DFT results

Compound & Symmetry & Case & Theory & Remark & Surface energy [J/m2] \\
\hline
epsilon-Hf₃N₂(01-18) surface & - & - & r2SCAN & - & 2.22 \\
double perovskite GaNaK₂F₆(110) surface & - & - & r2SCAN & - & 0.54 \\
CsCl-type CsBr & Pm-3m & (211) surface & r2SCAN & - & 0.17 \\
La₄Te₃(411) surface & I-43d & - & r2SCAN & - & 0.76 \\
CuMgInTe3 & Cm & (201) surface & r2SCAN & may be polar & 0.40 \\
Ag₃Te₂S(131) surface & Cmcm & - & r2SCAN+rVV10 & - & 0.38 \\
Co₃Fe₃Si₂(0001) surface & R3m & - & r2SCAN & - & 2.79 \\
Hf₄AlN₃(10-12) surface & P6₃/mmc & - & PBEsol & - & 2.19 \\
Ag2HgSnTe4 & I-42m & (001) surface & r2SCAN & - & 0.20 \\
TlTi₂C MAX phase(0001) surface & - & - & r2SCAN & - & 1.75 \\
Fe₁₃Re₃(010) surface & Amm2 & - & r2SCAN & - & 2.74 \\
NbRbS₅(101) surface & P2₁/c & - & r2SCAN & - & 0.17 \\
NbTi₅C₃(11-2) surface & C2/m & - & r2SCAN+rVV10 & - & 2.65 \\
NiNb₄Ge(312) surface & I422 & no spin & r2SCAN & - & 2.47 \\
Sb2TeS2 & R3m & (01-18) surface & r2SCAN+rVV10 & - & 0.29 \\
AuMg₆(112) surface & Cmcm & - & r2SCAN & - & 0.87 \\
AuCuS(021) surface & Cmme & - & r2SCAN & - & 0.24 \\
In₂SbAs(112) surface & P-4m2 & - & r2SCAN & - & 0.47 \\
calcite-type ScBO3 & R-3c & (10-14) surface & r2SCAN & - & 0.96 \\
Cu₁₆Mg₆Si₇(110) surface & Fm-3m & - & r2SCAN & - & 1.23 \\
SrBiMn2O6 & I4mm & (110) surface & r2SCAN+rVV10 & - & 1.24 \\
Ti₆ON₂(102) surface & P4₂/mnm & - & r2SCAN & - & 2.59 \\
lithium chromium diphosphate(20-1) surface & C2 & - & r2SCAN+U & - & 1.13 \\
CaZn11 & I41/amd & (210) surface & r2SCAN & - & 1.05 \\